| crystal | case | method | q_ads (Bader) [e] | adsorption-induced work function shift Δφ [eV] | upper end of the adsorbate's harmonic vibrational spectrum [cm⁻¹] |
|---|---|---|---|---|---|
| Mo(PhMe)2 adsorbed on Mo(110) precovered with 9.1 H per nm² | periodic surface cell of 1.75 square nanometres | rev-vdW-DF2 | -0.52 | -1.02 | 3093 |